Crystal; Symmetry; System; Functional; Result
Ba5As2O12S2; Pm, #6; -; r2SCAN; "electron DOS mass mde 0.51 m0; conduction-band effective DOS at 300 K 9.1e+18 cm^-3; splitting between the lowest and second-lowest conduction bands 0.67 eV; hole effective mass 1.6 m0; density-of-states mass md* for holes 5.5 m0; Nv at 300 K 3.2e+20 cm^-3"
BiSr2Cs2Sb; P4mm, #99; 121Sb Mössbauer spectrum; r2SCAN+rVV10; "Sb isomer shift relative to InSb 1.16 mm/s; quadrupolar coupling constant at the Sb nucleus -1.44 mm/s; principal EFG component Vzz at the Sb site 3.28 ×10²¹ V/m²; electric field gradient asymmetry η at the antimony nucleus 0.00"
La10As3Se7; C2/m; -; r2SCAN+rVV10; "band center ε_4p − EF of occupied As states -2.74 eV; Se 4p PDOS per atom integrated over occupied states 4.5; band center ε_4p − EF of occupied Se states -4.37 eV"
MnGdFrSe3; Cmcm, #63; -; r2SCAN+rVV10 shifted to the HSE06 gap; "lowest photon energy with direct absorption coefficient α_dir ≥ 1 μm⁻¹ 3.14 eV; calculated absorption onset relative to the band gap 0.18 eV; lowest photon energy with direct absorption coefficient α_dir ≥ 10 μm⁻¹ 3.44 eV; direct absorption coefficient at 589 nm 0.00 per μm; ideal solar conversion efficiency of a 0.5 micron thick PV cell without phonon-assisted absorption 3.2 %"
PuAc2K3S6; C2/m, #12; -; r2SCAN+rVV10; atomic volume 29.4 Å³ per atom
SnBiAg2Se4; R3m, #160; -; r2SCAN; E_form -0.26 eV per atom
C12H24Cl4CuN6O8S2; P-1, #2; -; r2SCAN+rVV10; "Cl 3p PDOS per atom integrated over occupied states 5.0; normalized first moment of the occupied Cl 3p projected density of states about the VBM -3.92 eV"
ScZrCoRu; F-43m; 99Ru Mössbauer spectrum; r2SCAN; "Ru isomer shift relative to Ru metal 0.14 mm/s; quadrupolar coupling constant at the Ru nucleus -0.10 mm/s; principal EFG component Vzz at the Ru site -1.24 ×10²¹ V/m²; electric field gradient asymmetry η at the ruthenium nucleus 0.00"
Ga4RhNi3Ca2; P-4m2, #115; -; r2SCAN; "absorption cross section per unit volume of a small sphere in water from 400 to 700 nm 24 μm²/μm³; absorption cross section per unit volume of a small sphere in water from 700 to 1350 nm 4.4 μm²/μm³"
CdRb2P2Se6; P21/c, #14; -; r2SCAN+rVV10; energy separation between the two highest valence bands 0.04 eV
Zn2TiMg; P4/mmm, #123; -; r2SCAN; atomic volume 16.0 Å³ per atom
ZnZrSb2; Amm2, #38; -; r2SCAN; "nearest-neighbour bond length d(Zn–Sb) 2.70 Å; nearest-neighbour bond length d(Zr–Zn) 2.92 Å"
AlCuDy; P-62m, #189; -; r2SCAN; E_form -0.50 eV per atom
TiTa2Au; P4mm; -; r2SCAN; atomic volume 17.4 Å³ per atom
Al3CuRhNiZr3; P-6, #174; -; r2SCAN; "abs(CQ) for Ni 9.78 MHz; highest zero-field quadrupole resonance frequency of the Ni nuclei 4.89 MHz; principal EFG component Vzz at the Rh site 19.5 ×10²¹ V/m²; electric field gradient asymmetry η at the rhodium nucleus 0.00; principal EFG component Vzz at the Cu site 1.79 ×10²¹ V/m²; electric field gradient asymmetry η at the copper nucleus 0.00"
InZnMg5; P4/mmm, #123; -; r2SCAN; "ωp 6.92 eV; root-mean-square Fermi velocity 10.6 ×10⁵ m/s; product of resistivity and mean free path 11.5 ×10⁻¹⁶ Ω m²; lowest free-carrier plasma energy 6.91 eV; maximum plasma frequency 6.92 eV; resistivity × MFP along the best axis 11.2 ×10⁻¹⁶ Ω m²"
Ba2Pt3Ga; Pmm2; -; r2SCAN; "principal EFG component Vzz at the Ga site 14.1 ×10²¹ V/m²; electric field gradient asymmetry η at the gallium nucleus 0.23; abs(CQ) for Ga 58.3 MHz; highest zero-field quadrupole resonance frequency of the Ga nuclei 29.4 MHz"
VCoSb; F-43m; -; r2SCAN; "ε2^inter(0.5 eV) 28; ε2^inter(0.75 eV) 12; ε2^inter(1 eV) 9.3; ε2^inter(1.25 eV) 12; ε2^inter(1.5 eV) 14; ε2^inter(2 eV) 19"
NiCe; Cmcm, #63; -; r2SCAN; "wavelength of the dip in reflectivity 560 nm; minimum reflectance of the dip 54 %"
Th4GeAsSe2; P2/m, #10; -; r2SCAN+rVV10; "Se 4p PDOS per atom integrated over occupied states 4.3; band center ε_4p − EF of occupied Se states -4.95 eV"
Sc5CaSe6; C2/m, #12; -; r2SCAN; "ε2^inter(3 eV) 0.89; ε2^inter(5 eV) 7.8"
ZnRhCoNb; F-43m, #216; -; r2SCAN; "Zn 3d PDOS per atom integrated over occupied states 9.9; band center ε_3d − EF of occupied Zn states -7.26 eV"
SnMgBa; P63/mmc, #194; -; r2SCAN; "principal EFG component Vzz at the Mg site 3.16 ×10²¹ V/m²; electric field gradient asymmetry η at the magnesium nucleus 0.00; abs(CQ) for Mg 15.2 MHz; highest zero-field quadrupole resonance frequency of the Mg nuclei 4.56 MHz; principal EFG component Vzz at the Sn site 0.22 ×10²¹ V/m²; electric field gradient asymmetry η at the tin nucleus 0.00"
VCuO3; Cm, #8; -; r2SCAN; calculated min. direct gap 1.19 eV
CrPd4PtP; P4/mmm; -; r2SCAN; "absorption cross section per unit volume of a small sphere in water from 400 to 700 nm 14 μm²/μm³; absorption cross section per unit volume of a small sphere in water from 700 to 1350 nm 4.8 μm²/μm³"
Ga2ZnNi2; P-3m1, #164; -; r2SCAN; "principal EFG component Vzz at the Zn site 7.94 ×10²¹ V/m²; electric field gradient asymmetry η at the zinc nucleus 0.00; abs(CQ) for Zn 23.4 MHz; highest zero-field quadrupole resonance frequency of the Zn nuclei 7.02 MHz; principal EFG component Vzz at the Ga site -8.49 ×10²¹ V/m²; electric field gradient asymmetry η at the gallium nucleus 0.00"
Ga2Ni2MgY; P-3m1, #164; -; r2SCAN; "principal EFG component Vzz at the Ni site 1.06 ×10²¹ V/m²; electric field gradient asymmetry η at the nickel nucleus 0.00; abs(CQ) for Ni 4.16 MHz; highest zero-field quadrupole resonance frequency of the Ni nuclei 2.08 MHz; principal EFG component Vzz at the Ga site 5.06 ×10²¹ V/m²; electric field gradient asymmetry η at the gallium nucleus 0.00"
LiOH; P4/nmm; -; r2SCAN+rVV10; "O 2p PDOS per atom integrated over occupied states 5.3; normalized first moment of the occupied O 2p projected density of states about the VBM -1.82 eV; H 1s PDOS per atom integrated over occupied states 0.3; normalized first moment of the occupied H 1s projected density of states about the VBM -4.71 eV"
Au3Ta2Ti4C3; C2/c, #15; -; r2SCAN; "C 2p PDOS per atom integrated over occupied states 3.4; band center ε_2p − EF of occupied C states -4.01 eV"
GaAuY; C2/m, #12; -; r2SCAN; (ρλ)_max (worst transport axis) 24.9 ×10⁻¹⁶ Ω m²
HfGeS; I4/mmm; -; r2SCAN; "real part of the relative permittivity at 633 nm 7.2; imaginary part of the dielectric function at 633 nm 8.6"
MoWSeS3; P3m1, #156; -; r2SCAN+rVV10; E_form -0.87 eV per atom